Calculated properties

At the r2SCAN meta-GGA level, the (0001) surface plane of CaZrO3 (calcium zirconium trioxide) [R-3] shows an ionization potential (IP) of 4.4 eV.
At the time-dependent LDA level, LiAlSiS4 [I-4] shows a position of the main maximum of −Im(1/ε) in TD-DFT of 18.7 eV.
At the r2SCAN meta-GGA level, Nb3O8V [P-4m2] shows a net magnetization of 0.0 μB per atom.
At the strained cells' stresses (r2SCAN+rVV10) level, Y3Au3BiSb3 [R3c] (temperature: 300, bands: hse06, carriers: holes, doping: 19) shows an AMSET input longitudinal modulus of 146 GPa.
According to r2SCAN meta-GGA, the (211) surface plane of CuZn2Zr [Fm-3m] (remark: perhaps lowered by a distortion) has a γ_surf of 1.5 J m-2.
At the r2SCAN meta-GGA level, O6Sn2Zr [Pmn2_1] shows an atomic volume of 12 Å^3/atom.
According to r2SCAN, from the Fermi surface, Na3O12SrTa4 [Im-3] has a directionally averaged Drude plasma energy of 2.92 eV.
At the Boltzmann equation in r2SCAN+U level, WBO4 [I41/amd] (temperature: 300) (remark: without scattering by spins) shows a r2SCAN+U direction-averaged lattice thermal conductivity κL at 300 K of 45.3 W/(m·K), a minimum over directions of the lattice thermal conductivity κl at 300 K from Boltzmann transport using r2SCAN with a Hubbard U correction of 39.33 W/(m·K) and a r2SCAN+U Boltzmann-transport phonon thermal conductivity anisotropy factor (highest/lowest direction) at T = 300 K of 1.45.
According to r2SCAN meta-GGA, BeSiTa [P6_3/mmc] has a bulk modulus of 192 GPa.
According to HSE06+D3, HfS4Sn [P2/m] has an atomic volume of 22 Å^3/atom.
At the HSE06+D3 level, IrSiTe3 [R-3] shows a theoretical band gap Eg of 0.5 eV.
At the r2SCAN meta-GGA level, ClHfN2Y [P3m1] shows a shear modulus of 20 GPa and a Young modulus of 54 GPa.
At the r2SCAN+rVV10 level, AsP2Ru3Ti3 [P3] shows a theoretical band gap Eg of 0.0 eV.
According to r2SCAN meta-GGA, Ac3H4N3Sr2 [I4/mmm] has a net magnetization of 0.0 μB per atom.
According to r2SCAN+U, Mg3Mn5O4(BO3)4 [P1] (remark: the magnetic order is undecided) has a net magnetization of 0.2 μB per atom.
According to r2SCAN meta-GGA, Li2O2Ti [P6_3/mmc] has an E_f of -2.2 eV per atom.
According to HSE06 hybrid DFT, NaAsSeS [Cc] has a theoretical band gap Eg of 1.6 eV.
At the r2SCAN meta-GGA level, the (201) surface plane of BeLi6O4 [P4_2/nmc] shows a γ_surf of 0.7 J m-2.
According to r2SCAN+U+rVV10, harmonic, VO2F [Cmc21] (remark: relaxed again to a c axis 8% shorter than its try's) has a softest zone-centre optic mode frequency (r²SCAN+U, negative when imaginary) of -40 cm-1, an ω_max(Γ) (r2SCAN+U, no LO-TO splitting) of 1091 cm-1, a lowest phonon frequency at cell-doubling wave vectors (r2SCAN+U, negative if imaginary) of -50 cm-1, a wavenumber of the largest imaginary mode at the r²SCAN+U level (written as negative, 0 if absent) of -50 cm-1 and a highest r2SCAN+U phonon frequency of 1092 cm-1.
At the r2SCANh level, Ga4GeSe4 [I-4] shows a net magnetization of 0.0 μB per atom.
According to r2SCAN+rVV10, LaBN2 [P21] has an E_f of -1.6 eV per atom.
According to r2SCAN meta-GGA, orthorhombic lutetium nickelate has a net magnetization of 0.2 μB per atom.
According to r2SCAN meta-GGA, MgMn4Be10As10 [C2/m] (temperature: 300) (remark: without scattering by spins) has a κL along the highest-κ direction at 300 K (r2SCAN, BTE) of 3.57 W/(m·K), an isotropic average of the lattice thermal conductivity tensor at 300 K without isotopic disorder (phonon Boltzmann equation, r2SCAN meta-GGA) of 3.26 W/(m·K), a κ_lat along the a axis at 300 K from the phonon Boltzmann equation in r2SCAN of 3.57 W/(m·K), a b-axis lattice thermal conductivity at 300 K from the Boltzmann transport equation with r2SCAN of 3.38 W/(m·K) and a κL,c(300 K) from DFT (r2SCAN) + phonon BTE of 2.83 W/(m·K).
At the r2SCAN meta-GGA level, Ca2N3Zr2 [R-3m] (spin-orbit: if heavy) shows a phonon contribution to the resistivity at T = 300 K along the best-conducting axis of 10.86 micro-ohm cm, an electrical resistivity anisotropy ratio (max/min) of 25.39, a r2SCAN Ziman electron-phonon resistivity at 77 K, SOC-corrected where applicable of 1.48 micro-ohm cm, a (1/ρ)(dρ/dT) of the phonon-limited resistivity at 300 K in r2SCAN with any SOC correction of 0.425 % per K, a τ_Drude (300 K, r2SCAN, SOC-corrected where applicable) of 17.1 fs and a plasma frequency (r2SCAN, with any SOC correction) of 4.23 eV.
At the B3LYP level, O26Sn4Ti9 [I4_1/amd] shows an atomic volume of 12 Å^3/atom.
According to r2SCAN+U, Ni2PtO4 [Cmmm] has a shear modulus of 69 GPa and a Young modulus of 179 GPa.
According to HSE06 hybrid DFT, FeSbO4 (ferric antimonate) [I4_1md] has an E_f of -1.6 eV per atom.
According to AMSET without the carriers' screening of phonons (r2SCAN's bands fitted to HSE06's, with spin-orbit coupling), rutile zinc(II) fluoride [P4_2/mnm] (temperature: 900, bands: hse06, carriers: holes, doping: 19) has a thermoelectric power from AMSET for 10¹⁹ holes/cm³ at 900 K of 718 μV/K, a p-type PF_max (AMSET, 900 K) of 4.9 μW/(cm K²), a p-type PF_max (AMSET, best axis, 900 K) of 6.5 μW/(cm K²), a thermoelectric power factor (PF) anisotropy ratio, best/worst axis, with hole doping optimized for the best axis (AMSET, T = 900 K) of 3.9 and a figure of merit zT at 900 K and optimal hole doping, using an assumed value of κl of 0.41.
According to r2SCAN meta-GGA, K3Ba2N [P-3m1] has a width of the transparency window above the lowest plasmon of 0.00 eV, a width of the photon-energy interval showing hyperbolic behaviour of 0.02 eV, a CIE 1976 a,b chroma of 20, a L* of 47, a CIELAB a* of 19 and a b* component in CIE L*a*b* color space of -6.
According to r2SCAN meta-GGA, the (10-12) surface of Be2GaN [P63/mmc] has a γ_surf of 0.6 J m-2.
According to Boltzmann equation in r2SCAN, BiTe3Y [Fddd] (temperature: 300) has a r2SCAN BTE lattice thermal conductivity at 300 K, averaged over x, y and z of 1.30 W/(m·K), a lowest directional κL at 300 K (r2SCAN, phonon BTE) of 1.06 W/(m·K), a ratio of maximum to minimum directional lattice thermal conductivity at 300 K from the Boltzmann transport equation with the r2SCAN functional of 1.48, a mean relative phonon linewidth at 300 K (BTE, r2SCAN) of 2.42 % and a relative coherence contribution to the lattice thermal conductivity at 300 K (BTE, r2SCAN) of 10.42 %.
At the Boltzmann equation in PET-MAD, on a structure that the potential relaxed and DFT didn't level, BO12Pb7Rb7 [R3] (temperature: 300) shows a proportion of lattice thermal conductivity due to interband phonon tunnelling at 300 K (Boltzmann transport, machine-learned interatomic potential) of 40.51 %, a 4-phonon scattering normalised by total scattering for heat-transporting modes at 300 K (phonon Boltzmann equation, MLFF) of 14.9 %, a Λ50 at 300 K (phonon BTE, MLIP) of 18.0 nm, a 300 K lattice thermal conductivity (LTC) along a from the Peierls–Boltzmann equation using a machine-learned potential of 0.60 W/(m·K), a BTE-calculated LTC along the b axis at 300 K using a machine-learning force field (MLFF) of 0.60 W/(m·K) and a phonon thermal conductivity along the c axis at 300 K from the BTE with an ML potential of 0.53 W/(m·K).